First-principles data

r2SCAN gives the point defect Ca_Ni in nickel monoaluminide (NiAl) (space group Pm-3m) a Ca Bader charge of 1.01 e, a local magnetic moment on Ca of 0 Bohr magnetons, a relaxation volume ΔV_rel of 18.1 Å3, a shortest calcium-aluminum distance of 2.69 Å and a shortest calcium-nickel distance of 2.86 Å.
r2SCAN predicts that the point defect Ca_Si in zirconium disilicide (ZrSi2) (space group Cmcm) (most stable of the symmetry-inequivalent sites) has a Ca Bader charge of 1.20 e, a local magnetic moment on Ca of 0 Bohr magnetons, a relaxation volume ΔV_rel of 15.1 Å3, a shortest calcium-silicon distance of 2.78 Å and a shortest calcium-zirconium distance of 2.98 Å.